First-principles data

compound, symmetry, case, observed, theory, remark, electron affinity (EA) [eV]
monoclinic HfPt3Se8, P2/m, "two-dimensional crystal, 1L nanosheet", -, PBE+D3(BJ), -, 4.58
HfSiO4, I41/amd, "(110) surface, 7.0 Å film", -, DFT (PBEsol), -, 3.60
KCl, -, "(001) film, about 12 Å thick", -, HSE06 hybrid DFT, -, 0.98
CrGeTe3, -, two-dimensional crystal, -, DFT (PBEsol), -, 4.67
trigonal HfSSe, P-3m1, "two-dimensional crystal, 2-layer-thick film", -, DFT (PBEsol), -, 5.24
zinc-blende AlP, F-43m, "(110) surface, 11.7 Å film", -, HSE06@PBE, -, 4.18
SnGeSe4, -, sheet, -, LAK, -, 5.34
orthorhombic Mg4O5Zn, Immm, "(010)-oriented surface, 8.4 Å thick", -, HSE06@PBE, -, 1.83
trigonal AlAs3Ga2, P3m1, "(11-20)-oriented surface, 6.0 Å thick", -, DFT (PBEsol), -, 4.96
wurtzite AlAs, P63mc, "(10-10)-oriented surface, 17.4 Å thick", "AlAs (zincblende, F-43m): electron affinity = 3.5 eV (298 K)", DFT (PBE), -, 3.75
As4Se3S3, -, sheet, -, HSEsol, doubtful, 3.43
rhombohedral Bi2Te3, R-3m, "two-dimensional crystal, 3-layer-thick film", Bi2Te3 (R-3m): electron affinity = 5.2 eV, HSE06 hybrid DFT, -, 4.38
monoclinic In6SSe5, Cm, "two-dimensional crystal, 1L nanosheet", -, vdW-DF-cx, -, 4.38
AlBN2, -, "(11-20)-oriented slab, roughly 9 Å in thickness, a {110} face of the cubic parent, outermost nitrogen substituted with arsenic", -, PBE+D3(BJ), -, 3.55
NaSbSeTe, R3m, "(11-20) surface, 4.2 Å film", -, DFT (PBEsol), -, 2.95
monoclinic MoSe4W, Pm, "two-dimensional crystal, 2-layer-thick film", -, DFT-LDA, doubtful, 4.16
GaAl2As3, Imm2, "(010) surface, 18.1 Å film", -, r2SCAN meta-GGA, -, 4.19
tetragonal Pb2SSe, P4/nmm, "(100)-oriented surface, 4.3 Å thick", -, DFT (PBEsol), -, 3.24
In3AsSb2, I-4m2, "(100) surface, 4.5 Å film", -, WC, -, 3.88
rhombohedral CPbSSi, R3m, "two-dimensional crystal, 2-layer-thick film", -, PBE+D3(BJ), doubtful, 3.91
ferroelectric orthorhombic O2Zr, -, "(100)-oriented surface, 7.9 Å thick", O2Zr (phase not stated): electron affinity = 2.4 eV, DFT (PBEsol), -, 3.77
rhombohedral B6P, R-3m, "(0001)-oriented surface, 7.9 Å thick", -, DFT (PBE), -, 4.26
monoclinic Ge2SSe, P21/m, "two-dimensional crystal, 1L nanosheet", -, SCAN, -, 3.32
orthorhombic Cs2Se, Pnma, "(001)-oriented surface, 16.0 Å thick", -, DFT (PBEsol), -, 1.19
BiSSbSeTe, -, two-dimensional crystal, -, WC, -, 4.83
monoclinic CdP4, P21/c, "(010)-oriented surface, 10.2 Å thick", -, HSE06 hybrid DFT, "doubtful: the cells may differ in a second way, such as a distortion that only some of them made, so their differences needn't come from the stated change", 3.90
Al4GeO8, C2/m, "(001) surface, 7.6 Å film", -, r2SCAN meta-GGA, -, 4.68
RuPdGe2, P21, "(100) surface, 4.9 Å film", -, DFT (PBEsol), -, 4.51
rhombohedral CuInSSe, R3m, "(11-20)-oriented surface, 4.0 Å thick", -, DFT (PBE), -, 4.05
rocksalt MgSe, Fm-3m, "(001)-oriented surface, 10.9 Å thick", -, DFT (PBEsol), -, 3.38
In3Ga3Sb2As4, Cm, "(010) surface, 6.4 Å film", -, PBEsol0, -, 4.08
α-GeTe, R3m, "(11-20)-oriented surface, 16.9 Å thick", "GeTe (R3m): electron affinity = 4.2 eV (2e+20 carriers per cm³, from Al-Al2O3-GeTe junction, tunnelling)", DFT (PBE), -, 4.09